{"compound": "(101) surface of α-cristobalite SiO2 with a single-silanol density of 4.9 nm⁻²", "system": "N atom (in C8H21HfN2O; bonded to 2 C and Hf; one of 2 alike) of the adsorbed product of the step O-Hf(NEt2)3* + H2O → O-Hf(NEt2)2(OH)* + HNEt2 (earlier: Hf(NEt2)4 binds at O-H and loses NEt2 as HNEt2), surface coverage 0.61 nm⁻²", "method": "r²SCAN ΔSCF on r²SCAN+rVV10 geometries", "remark": "not checked against measurements; the product may have lower forms", "core-level N 1s binding-energy shift (relative to N bonded to 2 C and Hf in gaseous Hf(NEt2)4) [eV]": 0.11, "initial-state part of the N 1s shift (relative to N bonded to 2 C and Hf in gaseous Hf(NEt2)4) [eV]": 0.50, "final-state (screening) part of the N 1s shift (relative to N bonded to 2 C and Hf in gaseous Hf(NEt2)4) [eV]": -0.39}